When (001) cleavage through a layer of substitutional Fe on Mo sites in Mo1 Si2 in I4/mmm, No. 139 (C11b structure, 2.44 Fe per nm² or 1 per 4 primitive cells of the plane, neutral cell, cut between atomic planes 1.33 Å apart, with Si outermost on both sides) is calculated with r²SCAN, the cleavage stress σ at an opening of 0.25 Å (unrelaxed) is 26.0 GPa, the cleavage stress σ at an opening of 0.45 Å (unrelaxed) is 32.6 GPa, the cleavage stress σ at an opening of 0.56 Å (unrelaxed) is 33.2 GPa, the cleavage stress σ at an opening of 0.65 Å (unrelaxed) is 32.8 GPa, the cleavage stress σ at an opening of 0.9 Å (unrelaxed) is 29.0 GPa and the cleavage stress σ at an opening of 1.4 Å (unrelaxed) is 16.5 GPa.
We ran r²SCAN on (111) cleavage through a layer of substitutional S on Cu sites in Cu in Fm-3m, No. 225 (9.04 S per nm² or 1 per 2 primitive cells of the plane, neutral cell, cut between atomic planes 2.06 Å apart) and found that its cleavage stress σ at an opening of 2.2 Å (unrelaxed) is 1.64 GPa.
We ran r²SCAN on cleavage through a sheet of Mn on Ir sites in the (111) plane of Ir in Fm-3m (3.91 Mn per nm² or 1 per 4 primitive cells of the plane, neutral cell, cut between atomic planes 2.22 Å apart) and found that its cleavage stress σ at an opening of 0.25 Å (unrelaxed) is 34.4 GPa, its cleavage stress σ at an opening of 0.45 Å (unrelaxed) is 40.4 GPa, its cleavage stress σ at an opening of 0.65 Å (unrelaxed) is 37.7 GPa, its cleavage stress σ at an opening of 0.9 Å (unrelaxed) is 30.2 GPa, its cleavage stress σ at an opening of 1.4 Å (unrelaxed) is 15.8 GPa and its cleavage stress σ at an opening of 2.2 Å (unrelaxed) is 4.64 GPa.
When (100) cleavage through a layer of substitutional S on Mo sites in Mo in Im-3m, No. 229 (2.52 S per nm² or 1 per 4 primitive cells of the plane, neutral cell, cut between atomic planes 1.58 Å apart) is calculated with r²SCAN (remark: r2SCAN probably overstates the clean faces' magnetism), the cleavage stress σ at an opening of 0.25 Å (unrelaxed) is 28.6 GPa, the cleavage stress σ at an opening of 0.45 Å (unrelaxed) is 36.3 GPa, the cleavage stress σ at an opening of 0.57 Å (unrelaxed) is 37.3 GPa, the cleavage stress σ at an opening of 0.65 Å (unrelaxed) is 37.0 GPa, the cleavage stress σ at an opening of 0.9 Å (unrelaxed) is 33.4 GPa and the cleavage stress σ at an opening of 1.4 Å (unrelaxed) is 23.0 GPa.